{"compound": "hydrogenated amorphous silicon carbonitride (SiCN:H) with 21% H (modelled as Si46N32C26H28)", "system": "one triplet O2 molecule, at one cell's bottleneck, in a ring of 8 Si, 4 C and 4 N atoms, centred 1.68 Å from the nearest atom of the undisturbed glass, closest contact O to H 1.87 Å, at the transition state", "method": "r2SCAN+rVV10", "remark": "the glass is a bond-switching model; the search can miss sites where the gas takes an electron or reacts; for the intact gas, which may also react with the glass", "harmonic wavenumber of the guest with the glass held still (highest mode) [cm-1]": 1440, "harmonic wavenumber of the guest with the glass held still (2nd highest mode) [cm-1]": 310, "harmonic wavenumber of the guest with the glass held still (3rd highest mode) [cm-1]": 280, "harmonic wavenumber of the guest with the glass held still (4th highest mode) [cm-1]": 160, "harmonic wavenumber of the guest with the glass held still (5th highest mode) [cm-1]": 130}
{"compound": "low-density amorphous InGaZnO₄ (5.53 g/cm³)", "system": "O atom (bonded to 2 In and 1 Ga; 3.41 Å from the defect) at interstitial H (charge +1; as a hydroxyl; nearest metals Zn at 2.6 Å, In at 2.7 Å, In at 2.8 Å, Ga at 3.2 Å and Ga at 3.2 Å)", "method": "r²SCAN", "remark": "such values missed their lab check; a learned potential made the glass; includes a lasting rearrangement of the glass", "quadrupole coupling C_Q of ¹⁷O [MHz]": 5.02, "field-gradient asymmetry η": 0.37}
{"compound": "aqueous [Zr(C2H4NO2)(OH)3(H2O)]", "system": "distorted octahedral, singlet, ligand bound by 1 O on N and 1 carbonyl O, protonated at amide N; ligand, in any protonation state: acetohydroxamate", "method": "B3LYP-D4/C-PCM with no outer waters", "bond length from Zr to the ligand's O on N [Å]": 2.156, "bond length from Zr to the ligand's carbonyl O [Å]": 2.256, "shortest bond length from Zr to hydroxide [Å]": 2.008, "longest bond length from Zr to hydroxide [Å]": 2.015, "bond length from Zr to water [Å]": 2.399}
{"compound": "the gas-phase dissociative electron attachment e⁻ + SiMe2(OEt) → SiMe2 + OEt⁻", "method": "PBE0-D3(BJ)//ωB97X-D3(BJ)", "remark": "not checked against measurements", "thermochemical threshold energy at 0 K [eV]": 2.26}
{"compound": "hexagonal Os", "space_group": "P6₃/mmc", "system": "unsupported nanowire of diameter 0.48 nm with its axis along [101̄0], made, 6-atom repeat unit", "method": "RPBE on rescaled r2SCAN geometries", "largest atomic magnetic moment [μB]": 0.92, "lowest atomic magnetic moment (negative if opposed to the largest) [μB]": 0.17, "net sum of the atomic magnetic moments (per 6-atom cell) [μB]": 4.02}
{"compound": "O-site F dopant in amorphous InGaZnO (In/Ga/Zn = 5/1/6)", "system": "in place of an O atom that was bonded to Zn at 1.90 and 1.93 Å and In at 2.09 Å, Fermi level at the bottom of the conduction band, with 1/2 F₂ and 1/2 O₂ as references", "method": "HISS", "remark": "a learned potential made the glass; not checked against measurements; one site in one model; the ion has left its site, so it's more like an interstitial near a neutral vacancy; includes a lasting rearrangement of the glass", "formation energy (charge -1) [eV]": 0.28}
{"compound": "gas-phase dissociation MoCl2(PMe3)2⁻ → MoCl2(PMe3)⁻ + PMe3", "method": "ωB97M-V//ωB97X-D3(BJ)", "remark": "not checked against measurements; a ground state's spin is unsure", "dissociation energy at 0 K [eV]": 1.20}
{"compound": "Mo(NH₃)F₂* dissociation to MoF₂* + NH₃* on β-Mo₂N(001) (Mo/N termination)", "method": "optB88-vdW//rev-vdW-DF2", "remark": "this method puts whole depositions too far uphill; the program warned about an electronic state", "reaction energy (each species adsorbed separately) [eV]": -0.04}
{"compound": "SiO₂ (amorphous, 4.1 surface OH per nm²)", "system": "O atom (in H3OSi; bonded to H and Si; accepting an H bond from O, donating an H bond to O) of the adsorbed product of the step O-SiH2I* + H2O → O-SiH2(OH)* + HI (earlier: SiH2I2 binds at O-H and loses I as HI), surface coverage 0.69 nm⁻²", "method": "r2SCAN ΔSCF on r2SCAN+rVV10 geometries", "remark": "its lab check passed, but had no case like this; one small patch, and a learned potential made the glass; the surface is metastable, as it has a lower form; the product may have lower forms", "core-level O 1s binding energy (from the vacuum level of the adsorbate-free surface, calibrated to one measured line) [eV]": 538.38, "core-level O 1s binding-energy shift (relative to the substrate's own line) [eV]": 0.17, "initial-state part of the O 1s shift (relative to the substrate's own line) [eV]": -0.23, "final-state (screening) part of the O 1s shift (relative to the substrate's own line) [eV]": 0.40}
{"compound": "C₂H₆ on bare, buckled-dimer Si₀.₅Ge₀.₅(100) with p(2×2) periodicity", "system": "0.82 intact molecules per nm²", "method": "ωB97M-V//r2SCAN+rVV10", "remark": "the same calculation in r2SCAN+rVV10 missed its lab check; one random arrangement of the alloy", "adsorption energy (negative if bound) [eV]": -0.36}
{"compound": "gas-phase reaction ReO3Et → ReO3 + Et", "method": "a collision-limit estimate on r2SCAN-D4//PBE0-D3(BJ)", "remark": "not checked against measurements", "log10 of an upper bound on the high-pressure rate constant in s⁻¹ (200 °C)": -15.0, "log10 of an upper bound on the high-pressure rate constant in s⁻¹ (300 °C)": -8.9, "log10 of an upper bound on the high-pressure rate constant in s⁻¹ (400 °C)": -4.7}
{"compound": "two-atom system of uncharged Cs and Bi in free space", "system": "head-on approach along the lowest potential curve found, at the stated c.m. energy", "method": "scalar-relativistic r2SCAN", "remark": "not checked against measurements", "distance of closest approach (at 300 eV) [Å]": 1.071, "distance of closest approach (at 1000 eV) [Å]": 0.799, "distance of closest approach (at 3000 eV) [Å]": 0.584}
{"compound": "WCl₅/AlN(0001) with NH₂ and NH₃ on the top-layer Al atoms in a 3:1 ratio", "system": "1.00 intact molecules per nm²", "method": "r2SCAN+rVV10", "remark": "the slab has an unscreened polarization field; a bond of the surface opens", "shortest bond from adsorbate W to surface N [Å]": 2.02, "shortest hydrogen bond (N-H···Cl, from the surface's H to the acceptor) [Å]": 2.26, "largest change in W-Cl bond length on adsorption [Å]": 0.177}
{"compound": "initially adsorbate-free p(2×2) asymmetric-dimer Si(100) slab with Cl added at an areal density of 10.2 nm⁻²", "system": "one impact of a neutral 25 eV Ar atom, incident along the normal, aimed at a point 0.1 Å from the highest Si atom, on a line that passes 1.85 Å from Cl 1.0 Å above the top and 0.10 Å from Si at the top, slab at 0 K", "method": "r2SCAN molecular dynamics", "remark": "not checked against measurements; one trajectory, not a mean", "number of the slab's bonds left broken (between the atoms that remain, after relaxing)": 0.00, "number of new bonds in the slab (between the atoms that remain, after relaxing)": 1}
{"compound": "gas-phase dissociative ionization e⁻ + CH2FCH=CH2 → CH2FCHCH⁺ (rearranged) + H + 2 e⁻", "system": "parent molecule: 3-fluoropropene", "method": "PBE0-D3(BJ)//ωB97X-D3(BJ)", "thermochemical threshold energy at 0 K [eV]": 12.55}
{"compound": "gas-phase reaction In(OEt)3 + NH3 → In(NH2)(OEt)2 + EtOH", "method": "PBE0-D3(BJ)", "remark": "not checked against measurements; the saddle lies below the separated products; the reactants first form a complex; the barrier from the reactants' complex may be much higher", "activation enthalpy at 298 K (one step, from separated reactants) [kJ/mol]": -47.3, "activation entropy at 298 K and 1 bar (one step, from separated reactants) [J/(mol K)]": -162}